Calculated properties

formula & case & method & remark & QCC C_Q for Zn-67 [MHz] \\
\hline
reduced-density amorphous InGaZnO₄ (ρ = 4.75 g cm⁻³) & Zn atom (bonded to 3 O and 1 H; to 4 O without the defect; 1.88 Å from the defect) at an O vacancy holding two H (charge 0; as two H on metals; the missing O was bonded to 2 In, 1 Ga and 1 Zn; nearest metals In at 2.0 Å, Ga at 2.3 Å, In at 2.5 Å, Zn at 2.5 Å and Zn at 3.4 Å) & LAK on r²SCAN geometries & such values missed their lab check; a learned potential made the glass & 31.3 \\